Calculated properties

rutile MgF2 (P42/mnm), W on Mg's site
functional: DD-RSH-CAM
distance from the W atom to its nearest neighbour, F (charge +4): 1.84 Å
displacement of the W atom from the lattice site (charge +4): 0.55 Å
distance from the W atom to its nearest neighbour, F (charge +3): 1.83 Å
displacement of the W atom from the lattice site (charge +3): 0.01 Å
distance from the W atom to its nearest neighbour, F (charge +2): 1.93 Å
displacement of the W atom from the lattice site (charge +2): 0.00 Å

alpha-calcium fluoride, tungsten interstitial (W<sub>i</sub>)
functional: HSE06
distance from the W atom to its nearest neighbour, F (charge +4): 2.05 Å
distance from the W atom to its nearest neighbour, F (charge +3): 2.12 Å
distance from the W atom to its nearest neighbour, F (charge +2): 2.19 Å
distance from the W atom to its nearest neighbour, F (charge +1): 2.22 Å
distance from the W atom to its nearest neighbour, F (charge 0): 2.24 Å